Computed values

At the r2SCAN+U level, wurtzite MnO (P6_3mc, hexagonal) shows an electron effective mass for density of states calculations of 0.35 m0, a N_c at room temperature of 5.3e+18 per cm³, a gap to the next-higher conduction band in the same spin channel of 2.97 eV, an effective mass (holes) of 2.5 m0, a density-of-states mass m_d* for holes of 7.3 m0 and a N_v at room temperature of 5e+20 per cm³.

At the r2SCAN+rVV10 level, Nb2Te9 (P-1, triclinic) shows an electron effective mass for density of states calculations of 2.5 m0, a N_c at room temperature of 9.7e+19 per cm³, a CB1–CB2 separation of 0.00 eV, an effective mass (holes) of 2.7 m0, a density-of-states mass m_d* for holes of 3.0 m0 and a N_v at room temperature of 1.3e+20 per cm³.

At the r2SCAN level, VHO (F-43m, cubic) shows an electron effective mass for density of states calculations of 4.8 m0, a N_c at room temperature of 2.7e+20 per cm³, a gap to the next-higher conduction band in the same spin channel of 0.00 eV, an energy offset to the CBM of the other spin channel of 0.05 eV, an effective mass (holes) of 0.95 m0 and a density-of-states mass m_d* for holes of 1.9 m0.

At the r2SCAN level, K3CuF6 (P-1, triclinic) shows an electron effective mass for density of states calculations of 35 m0, a N_c at room temperature of 5.2e+21 per cm³, a gap to the next-higher conduction band in the same spin channel of 0.00 eV, a density-of-states mass m_d* for holes of 40 m0, a N_v at room temperature of 6.3e+21 per cm³ and a valence-band separation E_v1 − E_v2 within the VBM spin channel of 0.00 eV.

At the r2SCAN level, BaRuF6 (P-1, triclinic) shows an electron effective mass for density of states calculations of 3.4 m0, a N_c at room temperature of 1.6e+20 per cm³, a gap to the next-higher conduction band in the same spin channel of 0.08 eV, an energy offset to the CBM of the other spin channel of 1.87 eV, an effective mass (holes) of 26 m0 and a density-of-states mass m_d* for holes of 16 m0.

At the r2SCAN level, RbLuO2 (P63/mmc) shows an electron effective mass for density of states calculations of 1.3 m0, a N_c at room temperature of 3.9e+19 per cm³, a CB1–CB2 separation of 0.56 eV, an effective mass (holes) of 2.3 m0, a density-of-states mass m_d* for holes of 6.9 m0 and a N_v at room temperature of 4.5e+20 per cm³.

At the r2SCAN+rVV10 level, C18H16ClNO (P2_1, monoclinic) shows an electron effective mass for density of states calculations of 2.9 m0, a N_c at room temperature of 1.2e+20 per cm³, a CB1–CB2 separation of 0.17 eV, an effective mass (holes) of 37 m0, a density-of-states mass m_d* for holes of 19 m0 and a N_v at room temperature of 2.1e+21 per cm³.

According to r2SCAN+rVV10, Ba10N5ICl4 (R-3m) has an electron effective mass for density of states calculations of 1.4 m0, a N_c at room temperature of 4.1e+19 per cm³, a CB1–CB2 separation of 0.04 eV, an effective mass (holes) of 2.5 m0, a density-of-states mass m_d* for holes of 5.2 m0 and a N_v at room temperature of 3e+20 per cm³.

According to r2SCAN, 2H-SiC (P6_3mc, hexagonal) has an electron effective mass for density of states calculations of 0.58 m0, a N_c at room temperature of 1.1e+19 per cm³, an effective mass (holes) of 1.2 m0, a density-of-states mass m_d* for holes of 2.0 m0, a N_v at room temperature of 7e+19 per cm³ and a valence-band separation E_v1 − E_v2 of 0.00 eV. In the lab, SiC (4H, P63mc) shows a hole mass of 1 m_e (density-of-states).

At the r2SCAN level, B2 RbH shows an electron effective mass for density of states calculations of 0.90 m0, a N_c at room temperature of 2.1e+19 per cm³, a CB1–CB2 separation of 2.81 eV, an effective mass (holes) of 0.58 m0, a density-of-states mass m_d* for holes of 0.56 m0 and a N_v at room temperature of 1e+19 per cm³.

At the r2SCAN level, Ba2Gd(CO3)2F3 (Pbcn, orthorhombic) shows an electron effective mass for density of states calculations of 41 m0, a N_c at room temperature of 6.5e+21 per cm³, a gap to the next-higher conduction band in the same spin channel of 0.00 eV, an energy offset to the CBM of the other spin channel of 1.19 eV, an effective mass (holes) of 22 m0 and a density-of-states mass m_d* for holes of 16 m0.

At the r2SCAN level, M-GdNbO4 shows an electron effective mass for density of states calculations of 3.6 m0, a N_c at room temperature of 1.7e+20 per cm³, a gap to the next-higher conduction band in the same spin channel of 0.02 eV, an effective mass (holes) of 2.2 m0, a density-of-states mass m_d* for holes of 2.7 m0 and a N_v at room temperature of 1.1e+20 per cm³.

At the r2SCAN+rVV10 level, BaCuCl3 (P2_1/c, monoclinic) shows an electron effective mass for density of states calculations of 0.75 m0, a N_c at room temperature of 1.6e+19 per cm³, a CB1–CB2 separation of 0.29 eV, an effective mass (holes) of 13 m0, a density-of-states mass m_d* for holes of 11 m0 and a N_v at room temperature of 8.5e+20 per cm³.

At the r2SCAN+rVV10 level, Cs3BiCl6 (C2/c, monoclinic) shows an electron effective mass for density of states calculations of 1.4 m0, a N_c at room temperature of 4.1e+19 per cm³, a CB1–CB2 separation of 0.08 eV, an effective mass (holes) of 5.5 m0, a density-of-states mass m_d* for holes of 6.8 m0 and a N_v at room temperature of 4.5e+20 per cm³.

According to r2SCAN+U, DyCrO4 (I4_122, tetragonal) has an electron effective mass for density of states calculations of 6.0 m0, a N_c at room temperature of 3.7e+20 per cm³, a gap to the next-higher conduction band in the same spin channel of 0.23 eV, an energy offset to the CBM of the other spin channel of 0.65 eV, an effective mass (holes) of 5.6 m0 and a density-of-states mass m_d* for holes of 8.3 m0.

According to r2SCAN+U, Li2PbMnF6 (R3, rhombohedral) has an electron effective mass for density of states calculations of 0.84 m0, a N_c at room temperature of 1.9e+19 per cm³, a gap to the next-higher conduction band in the same spin channel of 0.58 eV, an effective mass (holes) of 37 m0, a density-of-states mass m_d* for holes of 24 m0 and a N_v at room temperature of 2.9e+21 per cm³.

At the r2SCAN level, RbZr2(AsO4)3 (R-3c, rhombohedral) shows an electron effective mass for density of states calculations of 14 m0, a N_c at room temperature of 1.3e+21 per cm³, a CB1–CB2 separation of 0.00 eV, an effective mass (holes) of 3.1 m0, a density-of-states mass m_d* for holes of 3.0 m0 and a N_v at room temperature of 1.3e+20 per cm³.

At the r2SCAN+rVV10 level, Rb3Re2OBr10 (I4/mmm, tetragonal) shows an electron effective mass for density of states calculations of 6.1 m0, a N_c at room temperature of 3.8e+20 per cm³, a gap to the next-higher conduction band in the same spin channel of 0.44 eV, an effective mass (holes) of 9.8 m0, a density-of-states mass m_d* for holes of 5.5 m0 and a N_v at room temperature of 3.2e+20 per cm³.

At the r2SCAN level, NaCaVO4 (Cmcm, orthorhombic) shows an electron effective mass for density of states calculations of 2.6 m0, a N_c at room temperature of 1.1e+20 per cm³, a CB1–CB2 separation of 0.02 eV, an effective mass (holes) of 2.6 m0, a density-of-states mass m_d* for holes of 6.1 m0 and a N_v at room temperature of 3.8e+20 per cm³.

According to r2SCAN, Cs3Ca2F7 (I4/mmm, tetragonal) has an electron effective mass for density of states calculations of 0.53 m0, a N_c at room temperature of 9.8e+18 per cm³, a CB1–CB2 separation of 0.38 eV, an effective mass (holes) of 4.5 m0, a density-of-states mass m_d* for holes of 11 m0 and a N_v at room temperature of 9.3e+20 per cm³.

According to r2SCAN+U+rVV10, Cr(NH3)4ICl2 (C2/m, monoclinic) has an electron effective mass for density of states calculations of 9.6 m0, a N_c at room temperature of 7.5e+20 per cm³, a gap to the next-higher conduction band in the same spin channel of 0.52 eV, an effective mass (holes) of 16 m0, a density-of-states mass m_d* for holes of 11 m0 and a N_v at room temperature of 8.8e+20 per cm³.

At the r2SCAN level, DyBi2O4Cl (P4/mmm, tetragonal) shows an electron effective mass for density of states calculations of 0.30 m0, a N_c at room temperature of 4.1e+18 per cm³, a CB1–CB2 separation of 2.29 eV, an effective mass (holes) of 1.1 m0, a density-of-states mass m_d* for holes of 2.0 m0 and a N_v at room temperature of 7.2e+19 per cm³.

According to r2SCAN+rVV10, Li6USe6 (R-3m, rhombohedral) has an electron effective mass for density of states calculations of 31 m0, a N_c at room temperature of 4.3e+21 per cm³, a CB1–CB2 separation of 0.26 eV, an effective mass (holes) of 0.75 m0, a density-of-states mass m_d* for holes of 0.74 m0 and a N_v at room temperature of 1.6e+19 per cm³.

At the r2SCAN level, Eu6SeO12 (R-3) shows an electron effective mass for density of states calculations of 5.0 m0, a N_c at room temperature of 2.8e+20 per cm³, a gap to the next-higher conduction band in the same spin channel of 0.02 eV, an energy offset to the CBM of the other spin channel of 1.67 eV, an effective mass (holes) of 7.9 m0 and a density-of-states mass m_d* for holes of 8.1 m0.